clean Si(111)-(2×2) adatom–rest-atom surface, etch step SF6(g) → 2 F (each on 1 Si) + SF4 (near the surface, with no covalent bond to it), with the surface's Si-Si parted (SF6 breaking its S-F bond), 1.54 nm² cell / rev-vdW-DF2//r²SCAN+rVV10 (remark: not checked against measurements) / initial-state adsorption energy E_ads (negative values indicate binding) -0.24 eV / E(product) − E(separated reactants) -4.48 eV
Mn at the grain boundary of a Σ3 (112)[1-10] symmetric tilt bicrystal of fcc Ir, substituting for Ir, 5.52 solute atoms per nm² / r²SCAN + Landauer transport (remark: this method missed its lab check on pure metals' clean boundaries; what a magnetic solute adds depends strongly on the functional; may not be converged) / excess specific resistance relative to the clean boundary 0.287 fΩ m² / resistance–area product (RA) 0.861 fΩ m² / ⟨R⟩, average electron reflection probability 63.2 % / Landauer G/A 0.7340 ×10¹⁵ S/m²
Si₂Cl₆* → 2 SiCl₃* on Si-terminated NbSi₂(10-12) with 13.7 nm⁻² of preadsorbed F, 1.53 nm² cell / harmonic transition-state theory on rev-vdW-DF2 (remark: this method missed its lab check on clean surfaces' barriers; the barrier may be too high, as the path starts above the reactants' lowest state; the surface itself rearranges; the layer rearranges into a higher form than its reference, and a lower one may exist; may include a further rebuilding of the surface; no saddle, and the path may rise further; may be too fast, as any rise to the separated fragments isn't counted) / log₁₀ of the reaction probability per gas-surface collision at 300 °C, without blocking by the layer -28.1
interstitial H in amorphous In-W oxide (In:W = 5:1), mean over sites / DD-PBE0 + transition-state theory with r²SCAN prefactors (remark: a learned potential made the glass; not checked against measurements; in r2SCAN it would probably ionise first at some sites) / log10(k/s⁻¹) for the lowest-barrier M–H → hydroxyl conversion at 100 °C, q = -1 0.3 / log10(k/s⁻¹) for the lowest-barrier M–H → hydroxyl conversion at 250 °C, q = -1 3.9 / log10(k/s⁻¹) for the lowest-barrier M–H → hydroxyl conversion at 400 °C, q = -1 6.0
wurtzite aluminum nitride (P6₃mc, no. 186), Nᵢ-Ge_Al pair, charge +1, spin 1/2, about Cs symmetry, nucleus: Al with 4 N at 1.86 to 1.88 Å, 1.88 Å from the atom with the most spin / PBEsol on HSE06 geometries (remark: the isotropic part lacks core polarization) / isotropic ²⁷Al HFCC -13.1 MHz / b(²⁷Al) = (A∥ − A_iso)/2 -0.51 MHz
EtOH adsorbed on α-cristobalite SiO2(101) with 4.9 Si-H per nm², coverage 0.61 per nm², intact / RPBE-D3//r²SCAN+rVV10 (remark: not checked against measurements) / electronic adsorption energy ΔE_ads, exothermic negative -0.31 eV
reaction Ru(dmbd)(CO)3* → Ru(CH3C(CH)C(CH2)CH3)(CO)3* + H* on Ru(10-15) precovered with 5.9 O per nm², 1.69 nm² cell, dmbd: 2,3-dimethylbutadiene / harmonic transition-state theory on rev-vdW-DF2 (remark: this method missed its lab check on clean surfaces' barriers; the search may have missed a lower arrangement of the layer; may be too fast, as any rise to the separated fragments isn't counted) / log10 of the forward rate coefficient in s⁻¹ at 200 °C 1.8 / log10 of the forward rate coefficient in s⁻¹ at 300 °C 3.8 / log10 of the forward rate coefficient in s⁻¹ at 400 °C 5.3 / log₁₀ of the reaction probability per gas-surface collision at 300 °C, without blocking by the layer 0.0
the gas-phase dissociative ionization e⁻ + MoCl5(OSiMe3) → MoCl5⁺ + OSiMe3 + 2 e⁻ / ωB97M-V//ωB97X-D3(BJ) (remark: not checked against measurements) / thermodynamic energy threshold E_thr at 0 K 11.77 eV
zinc orthostannate (P4₁22, no. 91), Pt_Zn defect, on the 4a site with 6 O neighbours at a mean 2.13 Å / DFT-r2SCAN (remark: this charge state isn't settled) / closest platinum–oxygen distance, charge state +2 2.03 Å / distance of the Pt atom from the lattice site, charge +2 0.12 Å / closest platinum–oxygen distance, charge state +1 2.05 Å / distance of the Pt atom from the lattice site, charge +1 0.12 Å
amorphous mixed oxide of indium, gallium and zinc in the atomic proportions 2:3:1, O atom (bonded to 2 In and 1 Ga; 3.02 Å from the defect) at an O vacancy holding one H (charge -1; as H on metal; the missing O was bonded to 1 In, 1 Ga and 1 Zn; nearest metals In at 1.8 Å, Zn at 2.1 Å, Ga at 2.3 Å, In at 3.2 Å and In at 3.3 Å) / LAK on r²SCAN geometries (remark: such values missed their lab check; a learned potential made the glass; it may ionize in a larger cell; metals trap two of the electrons, and in HSE06 such forms are almost never as stable as charge +1; includes a lasting rearrangement of the glass) / ¹⁷O quadrupole coupling C_Q (eQV_zz/h) 3.29 MHz
aminated m-HfO₂(001) with 3.8 bridging NH₂/nm² and 3.8 bridging OH/nm², surface Hf atom (bonded to 6 O, and to O of the adsorbate; 1.6 Å below the adsorbate-free surface's top heavy atom) beside reacted CO2 (turned into CH2NO2 (with NH2 from the slab, on Hf)), coverage 0.95 per nm² / HSE06 ΔSCF on r²SCAN+rVV10 geometries (remark: its lab check passed, but had no case like this; the surface is metastable, as it has a lower form; its calibration, in a metal, may not carry over; other products may be lower; less sure for a transition metal in a compound) / Hf 4f7/2 binding energy (referenced to the vacuum level of the adsorbate-free surface, calibrated to one measured line) 21.07 eV
a-In-Ga-O (cation ratio In:Ga = 1:1), O atom (bonded to 3 Ga; to 1 In and 2 Ga without the defect; 2.65 Å from the defect) at interstitial H (charge -1; as H on metal; nearest metals In at 1.7 Å, Ga at 2.7 Å, In at 2.8 Å, Ga at 2.8 Å and Ga at 3.4 Å) / DFT-r2SCAN (remark: such values missed their lab check; a learned potential made the glass; usually not the lowest form at this charge; the sign means little, as η is near 1) / ¹⁷O quadrupole coupling C_Q (eQV_zz/h) -4.51 MHz / electric field gradient asymmetry parameter 1
O vacancy near the interface of HfO₂ on SiO₂ on Si(001), 1.8 Å into the amorphous HfO2 from interface 3, the second interface of SiO2 with HfO2, at a site bonded to 3 Hf / HISS (remark: one site in one model; shallow levels aren't counted; a lower structure may be missing) / thermodynamically stable charge state with the Fermi level at the Si valence band maximum 2 e / q at EF = E_CBM of Si 0.00 e
silicon carbide (F-43m, no. 216), C interstitial atom at the C core of the edge-type Lomer dislocation, Burgers vector 1/2⟨110⟩, line along ⟨110⟩, glide plane (001), core structure: 5/7 ring, one defect per 12.3 Å of line / HSE06 on r²SCAN geometries (remark: not checked against measurements; the crystal between the cell's cores is strongly sheared) / +1/0 charge-state transition energy in the bulk crystal, away from the dislocation, referenced to the bulk valence band edge 1.74 eV
(Zn, Ti) co-doped layered hexagonal AlN with 16.7% Zn and 16.7% Ti on the cation sites, layers held flat, clamped to the wurtzite phase's (0001) plane at -1% biaxial strain, one quasi-random Al32Zn8Ti8N48 cell / DFT-r2SCAN (remark: not checked against measurements) / unit-cell dimension a 3.136 Å / unit-cell edge c 4.594 Å
the gas-phase dissociative electron attachment e⁻ + AsH(OiPr)2 → As(OiPr)2 + H⁻ / B2GP-PLYP-D3(BJ)//ωB97X-D3(BJ) (remark: not checked against measurements) / thermodynamic energy threshold E_thr at 0 K 2.31 eV
bare monoclinic ZrO2(-111), surface O atom (bonded to 3 Zr, and to Zr of the adsorbate; 0.4 Å below the adsorbate-free surface's top heavy atom) beside intact adsorbed Zr(NMe2)4, coverage 0.75 per nm² / r²SCAN ΔSCF on r²SCAN+rVV10 geometries (remark: its lab check passed, but had no case like this; at best metastable, as a reacted form is lower) / O 1s binding energy (referenced to the vacuum level of the adsorbate-free surface, calibrated to one measured line) 534.96 eV / O 1s binding energy shift relative to the substrate peak -0.19 eV / initial-state component of the O 1s binding energy shift with respect to the substrate line -0.11 eV / final-state (screening) contribution to the O 1s binding energy shift from the substrate line -0.08 eV
HZO (Pc, no. 7), N_O defect, on the O site with 2 Hf + 2 Zr neighbours at a mean 2.19 Å, and after taking an electron on the O site with 2 Hf + 2 Zr neighbours at a mean 2.19 Å, net spin 0 μB at charge +5 and 1 μB at charge +4, in a metastable form at charge +4 / DFT-r2SCAN (remark: it has rearranged away from the named sites; one charge is never the lowest (negative U); an unsure charge correction; a lower structure may be missing) / ΔQ in the one-dimensional configuration coordinate diagram (+5/+4) 9.09 amu^½ Å / max. atomic displacement, +5/+4 1.22 Å
hexagonal lanthanum oxide, C_La defect, charge +1, at a 4-fold site of O, 4-fold site of O and a 4-fold site of O, C1 symmetry, local vibrational mode: the highest of 6 / DFT-r2SCAN (remark: its lab check passed, but had no case like this; the structure may be metastable in r2SCAN) / change in harmonic wavenumber when the defect's carbon-12 atom is replaced by carbon-13 -39.4 cm^-1
gaseous PbF4, name: lead tetrafluoride / G0W0@ωB97X-D3(BJ)//ωB97X-D3(BJ) (remark: not checked against measurements) / IE of occupied level 2, numbered from the top with degenerate levels merged 15.7 eV / IE of occupied level 3, numbered from the top with degenerate levels merged 16.7 eV / IE of occupied level 4, numbered from the top with degenerate levels merged 20.1 eV / IE of occupied level 5, numbered from the top with degenerate levels merged 36.6 eV
rutile germanium dioxide, Sb_Ge-F_O pair, charge 0 / DFT-r2SCAN / net atomic charge from Bader analysis for one O atom 2.2 Å from the center of the defect -1.30 e / net atomic charge from Bader analysis for one Ge atom 2.3 Å from the center of the defect 2.61 e / average Bader charge of 2 O atoms 2.4 Å from the defect center -1.30 e / net atomic charge from Bader analysis for one Ge atom 2.6 Å from the center of the defect 2.59 e / average Bader charge of 3 O atoms 2.7 Å from the defect center -1.30 e / average Bader charge of 2 O atoms 2.8 Å from the defect center -1.29 e
missing O atom with N added, near the boundary of amorphous Hf₀.₅Zr₀.₅O₂ on amorphous SiO₂, 1.2 Å into the amorphous Hf0.5Zr0.5O2 from interface 1 / DFT-r2SCAN (remark: one site in one model; not checked against measurements) / N binding energy at fixed charge state q = 0 (free-atom reference, positive = bound) 6.07 eV / binding energy Eb referenced to an isolated N atom, positive for a bound state, for the Fermi level at the conduction band minimum of amorphous Hf₀.₅Zr₀.₅O₂ 9.03 eV
vanadium disilicide (P6₂22, no. 180), free-standing (10-11) nanofilm (thickness 0.74 nm), 16 atomic layers, both faces Si-terminated and cut 0.60 Å above the next Si layer / DFT-r2SCAN (remark: magnetic here, unlike the bulk, perhaps spuriously; functionals differ widely on its moments) / max. site magnetic moment 0.53 μ_B / min. on-site moment μ_min (negative if antiparallel to μ_max) -0.02 μ_B / net total of the atom-resolved magnetic moments (20-atom cell) 1.50 μ_B
atomic carbon occupying a subsurface interstice of nickel/silicon-terminated NiSi(010), axes b < a < c, 1.7 C atoms/nm², most stable site up to 2.15 Å deep / rev-vdW-DF2 (remark: a host atom moved far off its site) / lowest of three vibrational eigenfrequencies with only the C atom free to move 221 cm^-1 / middle of the three vibrational frequencies of C (host atoms fixed) 407 cm^-1 / highest of the three C normal-mode frequencies in a rigid host 690 cm^-1
a-In-Sb-O (In:Sb = 5:1) containing an H_i defect, Fermi level at the conduction band minimum, against ½H2 / DFT-HSE06 (remark: a learned potential made the glass; not checked against measurements; some of its traps are shallow in r2SCAN, and may ionise in a larger cell) / site-to-site standard deviation of the formation energy in charge state -1 0.38 eV
Si3N4 (P63/m), cleavage through a sheet of interstitial H in the (10-10) plane, β-Si3N4-type structure, 9.06 H per nm² or 2 per primitive cell of the plane, neutral cell, cut between atomic planes 1.24 Å apart, with Si outermost on both sides / DFT-r2SCAN (remark: the guest affects this cut only indirectly; on a k-mesh that may miss the band edges) / theoretical band gap at a rigid opening of 0.25 Å 4.34 eV / theoretical band gap at a rigid opening of 0.45 Å 3.72 eV / theoretical band gap at a rigid opening of 0.65 Å 2.55 eV / theoretical band gap at a rigid opening of 0.9 Å 1.30 eV / theoretical band gap at a rigid opening of 1.4 Å 0.00 eV / theoretical band gap at a rigid opening of 2.2 Å 0.00 eV
a Si dangling bond (backed by two O and one Si) near the interface of SiO2 on Si(111), 1.4 Å into the amorphous SiO2 from interface 1, total charge 0, reaction: Si-H + HF → Si-F + H2 / DFT-r2SCAN (remark: one path at one site in one model; the products have a lower arrangement; not checked against measurements) / reverse barrier 1.97 eV / reaction energy, ΔE -0.99 eV
Ni₂Al₃ (P-3m1, no. 164), free-standing (11-20) nanofilm (thickness 1.2 nm), 6 atomic layers, 300 K, current along [0001] / RPBE on rescaled r²SCAN geometries (remark: not checked against measurements) / ballistic conductance per unit width 8.82 G₀/nm / ballistic conductance per unit area 0.560 ×10¹⁵ S/m² / ballistic conductance per unit area relative to bulk 1.25 / (σ/τ)/(σ/τ)_bulk at equal constant τ 0.996
rutile TiO2 (P42/mnm), Ru on Ti's site, net spin 1 μB at charge +3 and 2 μB at charge +2 / DD-r²SCAN (remark: depends on the cell's size; such values missed their lab check) / vertical emission energy for radiative electron capture at charge state +3 2.28 eV
an α-In2Se3-type monolayer of Al2S2Se (S-Al-Se-Al-S from the bottom), relaxed from a polar start, fourfold metal below and sixfold above / DFT-r2SCAN (remark: not checked against measurements; another form is lower than the polar one) / theoretical E_gap 1.82 eV
a-In-Ga-O (cation ratio In:Ga = 3:1), O atom (neighbours Ga at 1.97 Å (which has 6 O), In at 2.10 Å (5 O), In at 2.19 Å (6 O), In at 2.29 Å (6 O)), defect-free, quenched sample 7, 1 eV broadening, energy scale calibrated to ZnO's measured peak / r²SCAN with half a core hole (remark: not checked against measurements; a learned potential made the glass) / maximum cross-section σ_max of the 1st of 3 O K-edge absorption peaks 1.15 Mb / O K-edge XANES peak height (absolute cross section, 2nd of 3 peaks) 1.28 Mb / O K-edge absorption cross section at the 3rd of 3 peaks 0.37 Mb
wurtzite-structure AlN containing 8.33 at.% boron and 8.33 at.% yttrium relative to total cations, stress-free, one quasi-random Al40B4Y4N48 cell, uniform polarization reversal through the layered hexagonal structure / r²SCAN+rVV10 (remark: not checked against measurements) / switching barrier Eb 273.2 meV per formula unit / relative energy of the reversed state (initial state = 0, dopants not redistributed) -8.7 meV per formula unit